First-principles data

compound  space group  method  result
LaO2SeY  P21/m, No. 11  r2SCAN meta-GGA  average volume of lanthanum atoms by Bader partitioning 20.2 Å3; average volume of yttrium atoms by Bader partitioning 14.2 Å3; average volume of oxygen atoms by Bader partitioning 14.3 Å3; average volume of selenium atoms by Bader partitioning 38.8 Å3
MoPt2V  Cmmm, No. 65  r2SCAN meta-GGA  average volume of vanadium atoms by Bader partitioning 9.9 Å3; average volume of molybdenum atoms by Bader partitioning 13.4 Å3; average volume of platinum atoms by Bader partitioning 17.9 Å3
C6Ca3Fe2MgO18  P-1, No. 2  r2SCAN+U  average volume of calcium atoms by Bader partitioning 11.9 Å3; average volume of magnesium atoms by Bader partitioning 4.7 Å3; average volume of iron atoms by Bader partitioning 9.6 Å3; average volume of carbon atoms by Bader partitioning 3.1 Å3; average volume of oxygen atoms by Bader partitioning 13.8 Å3
CaMg9Rh2  I41/amd, No. 141  r2SCAN meta-GGA  average volume of calcium atoms by Bader partitioning 17.8 Å3; average volume of magnesium atoms by Bader partitioning 12.7 Å3; average volume of rhodium atoms by Bader partitioning 61.1 Å3
Co3Ni12Pt  P4/mmm, No. 123  r2SCAN meta-GGA  average volume of cobalt atoms by Bader partitioning 10.4 Å3; average volume of nickel atoms by Bader partitioning 10.6 Å3; average volume of platinum atoms by Bader partitioning 16.5 Å3
Au4CuIn2La  R-3m, No. 166  r2SCAN meta-GGA  average volume of lanthanum atoms by Bader partitioning 22.2 Å3; average volume of copper atoms by Bader partitioning 12.3 Å3; average volume of gold atoms by Bader partitioning 23.9 Å3; average volume of indium atoms by Bader partitioning 18.0 Å3
O6RhTeY  P-31c, No. 163  r2SCAN meta-GGA  average volume of yttrium atoms by Bader partitioning 12.9 Å3; average volume of rhodium atoms by Bader partitioning 11.9 Å3; average volume of tellurium atoms by Bader partitioning 8.6 Å3; average volume of oxygen atoms by Bader partitioning 13.2 Å3
AgMg2Sc2  I4/mmm, No. 139  r2SCAN meta-GGA  average volume of scandium atoms by Bader partitioning 15.1 Å3; average volume of magnesium atoms by Bader partitioning 24.7 Å3; average volume of silver atoms by Bader partitioning 30.2 Å3
Mn2Ni15Sc2  R-3m, No. 166  r2SCAN meta-GGA  average volume of scandium atoms by Bader partitioning 10.8 Å3; average volume of manganese atoms by Bader partitioning 11.3 Å3; average volume of nickel atoms by Bader partitioning 12.4 Å3
Cl8In2KNa  I-4, No. 82  r2SCAN+rVV10  average volume of potassium atoms by Bader partitioning 19.7 Å3; average volume of sodium atoms by Bader partitioning 10.3 Å3; average volume of indium atoms by Bader partitioning 15.8 Å3; average volume of chlorine atoms by Bader partitioning 32.6 Å3
Nd2Co15Ga2  R-3m  r2SCAN meta-GGA  average volume of neodymium atoms by Bader partitioning 17.6 Å3; average volume of cobalt atoms by Bader partitioning 12.7 Å3; average volume of gallium atoms by Bader partitioning 12.9 Å3
CdCsLuTe3  Cmcm, No. 63  r2SCAN+rVV10  average volume of cesium atoms by Bader partitioning 39.1 Å3; average volume of lutetium atoms by Bader partitioning 16.2 Å3; average volume of cadmium atoms by Bader partitioning 21.8 Å3; average volume of tellurium atoms by Bader partitioning 46.5 Å3
K2Te4TlV  I-42m, No. 121  r2SCAN+rVV10  average volume of potassium atoms by Bader partitioning 22.6 Å3; average volume of thallium atoms by Bader partitioning 33.0 Å3; average volume of vanadium atoms by Bader partitioning 12.8 Å3; average volume of tellurium atoms by Bader partitioning 47.9 Å3
Sc2SrTe4  Cmcm, No. 63  r2SCAN+rVV10  average volume of strontium atoms by Bader partitioning 20.2 Å3; average volume of scandium atoms by Bader partitioning 11.9 Å3; average volume of tellurium atoms by Bader partitioning 42.7 Å3
Sc3IrCu  Cmcm  r2SCAN meta-GGA  average volume of scandium atoms by Bader partitioning 13.4 Å3; average volume of iridium atoms by Bader partitioning 31.6 Å3; average volume of copper atoms by Bader partitioning 21.7 Å3
Pt3Si  I4/mcm  r2SCAN meta-GGA  average volume of platinum atoms by Bader partitioning 16.8 Å3; average volume of silicon atoms by Bader partitioning 8.4 Å3
NiRu3Sb12  R-3, No. 148  r2SCAN+rVV10  average volume of nickel atoms by Bader partitioning 14.5 Å3; average volume of ruthenium atoms by Bader partitioning 19.6 Å3; average volume of antimony atoms by Bader partitioning 26.5 Å3
Al3Sn4Y2  Cmce, No. 64  r2SCAN meta-GGA  average volume of yttrium atoms by Bader partitioning 17.8 Å3; average volume of aluminum atoms by Bader partitioning 14.2 Å3; average volume of tin atoms by Bader partitioning 33.2 Å3
ScAgGe  Pnma  r2SCAN meta-GGA  average volume of scandium atoms by Bader partitioning 11.9 Å3; average volume of silver atoms by Bader partitioning 20.0 Å3; average volume of germanium atoms by Bader partitioning 23.4 Å3
Li4FePo3O12  P2  r2SCAN meta-GGA  average volume of lithium atoms by Bader partitioning 3.3 Å3; average volume of iron atoms by Bader partitioning 7.7 Å3; average volume of polonium atoms by Bader partitioning 12.8 Å3; average volume of oxygen atoms by Bader partitioning 14.9 Å3
F2FeH3K2O8P2  P21, No. 4  r2SCAN+U  average volume of potassium atoms by Bader partitioning 19.2 Å3; average volume of iron atoms by Bader partitioning 7.4 Å3; average volume of hydrogen atoms by Bader partitioning 1.3 Å3; average volume of phosphorus atoms by Bader partitioning 2.8 Å3; average volume of oxygen atoms by Bader partitioning 16.4 Å3; average volume of fluorine atoms by Bader partitioning 14.7 Å3
Cl6H8N2Pd  Fm-3m, No. 225  r2SCAN+rVV10  average volume of nitrogen atoms by Bader partitioning 14.4 Å3; average volume of hydrogen atoms by Bader partitioning 2.8 Å3; average volume of palladium atoms by Bader partitioning 12.5 Å3; average volume of chlorine atoms by Bader partitioning 27.4 Å3
NaSbP2S6  P21/c  r2SCAN meta-GGA  average volume of sodium atoms by Bader partitioning 10.3 Å3; average volume of antimony atoms by Bader partitioning 21.4 Å3; average volume of phosphorus atoms by Bader partitioning 10.9 Å3; average volume of sulfur atoms by Bader partitioning 29.7 Å3
YAuGeTe3  P21/m  r2SCAN+rVV10  average volume of yttrium atoms by Bader partitioning 15.9 Å3; average volume of gold atoms by Bader partitioning 25.3 Å3; average volume of germanium atoms by Bader partitioning 22.3 Å3; average volume of tellurium atoms by Bader partitioning 37.0 Å3
InMg2Pd2  R-3m, No. 166  r2SCAN meta-GGA  average volume of magnesium atoms by Bader partitioning 6.2 Å3; average volume of palladium atoms by Bader partitioning 26.2 Å3; average volume of indium atoms by Bader partitioning 21.8 Å3
Na6WO6  R-3  r2SCAN meta-GGA  average volume of sodium atoms by Bader partitioning 8.7 Å3; average volume of tungsten atoms by Bader partitioning 8.8 Å3; average volume of oxygen atoms by Bader partitioning 17.1 Å3
MnO6PaRa2  I4/mmm, No. 139  r2SCAN+U  average volume of radium atoms by Bader partitioning 25.4 Å3; average volume of manganese atoms by Bader partitioning 8.5 Å3; average volume of protactinium atoms by Bader partitioning 15.0 Å3; average volume of oxygen atoms by Bader partitioning 13.7 Å3
Cr3Si3V2  Ibam, No. 72  r2SCAN meta-GGA  average volume of vanadium atoms by Bader partitioning 10.3 Å3; average volume of chromium atoms by Bader partitioning 11.1 Å3; average volume of silicon atoms by Bader partitioning 15.9 Å3
Na2S2Zn  P21/c, No. 14  r2SCAN meta-GGA  average volume of sodium atoms by Bader partitioning 9.9 Å3; average volume of zinc atoms by Bader partitioning 13.4 Å3; average volume of sulfur atoms by Bader partitioning 36.1 Å3
Cs3Pb4Pd  Pmmn, No. 59  r2SCAN meta-GGA  average volume of cesium atoms by Bader partitioning 44.6 Å3; average volume of palladium atoms by Bader partitioning 30.6 Å3; average volume of lead atoms by Bader partitioning 47.2 Å3
BaNb2O11V2  R-3m, No. 166  r2SCAN meta-GGA  average volume of barium atoms by Bader partitioning 24.6 Å3; average volume of niobium atoms by Bader partitioning 9.0 Å3; average volume of vanadium atoms by Bader partitioning 7.7 Å3; average volume of oxygen atoms by Bader partitioning 16.8 Å3
O3SrTe  Pnma, No. 62  r2SCAN meta-GGA  average volume of strontium atoms by Bader partitioning 17.3 Å3; average volume of tellurium atoms by Bader partitioning 19.1 Å3; average volume of oxygen atoms by Bader partitioning 16.7 Å3